Computed values

SrPb₅Te₆ in No. 12, on the lattice of SrSn5Te6 / PBEsol / lowest q = 0 optical phonon frequency ν_opt (minus sign if imaginary) 33.66 cm⁻¹
half-Heusler TiIrSb in F-43m / HSE06 / lowest q = 0 optical phonon frequency ν_opt (minus sign if imaginary) 199.7 cm⁻¹
ScAsO₄ in No. 65 / PBEsol / lowest q = 0 optical phonon frequency ν_opt (minus sign if imaginary) 109.5 cm⁻¹
Pd₇Hg in No. 225 / r²SCAN / lowest q = 0 optical phonon frequency ν_opt (minus sign if imaginary) 78.73 cm⁻¹
In2AlP2As in P-3m1 / PBEsol / lowest q = 0 optical phonon frequency ν_opt (minus sign if imaginary) 83.82 cm⁻¹
NaLi₂BiBr₆ in No. 148 / r²SCAN / lowest q = 0 optical phonon frequency ν_opt (minus sign if imaginary) 47.09 cm⁻¹ / orientationally averaged electronic relative permittivity εr,∞ 3.529 / polarization-averaged long-wavelength refractive index 1.878 / ne − no -0.175
MgInBr₂Cl in No. 123, +1% uniaxial strain along [110] / PBEsol / lowest q = 0 optical phonon frequency ν_opt (minus sign if imaginary) -29.69 cm⁻¹
ordered Ga₀.₆₂₅Al₀.₃₇₅Sb₀.₅As₀.₅ in No. 38, -3% uniaxial strain along [100] / PET-OMat-S (machine-learned potential) / lowest q = 0 optical phonon frequency ν_opt (minus sign if imaginary) 48.53 cm⁻¹
ZrSn₂Te₆ in No. 162 / rVV10 / lowest q = 0 optical phonon frequency ν_opt (minus sign if imaginary) 28.62 cm⁻¹
SrCuH₃ in No. 36 / r²SCAN / lowest q = 0 optical phonon frequency ν_opt (minus sign if imaginary) 96.75 cm⁻¹ / orientationally averaged electronic relative permittivity εr,∞ 5.594 / polarization-averaged long-wavelength refractive index 2.365
Rh₃Ru in No. 221, on the lattice of Rh3Co / HISS / lowest q = 0 optical phonon frequency ν_opt (minus sign if imaginary) 161.0 cm⁻¹
ordered Hg₀.₇₅Zn₀.₂₅Te in No. 38, at 2 GPa / r²SCAN / lowest q = 0 optical phonon frequency ν_opt (minus sign if imaginary) 10.97 cm⁻¹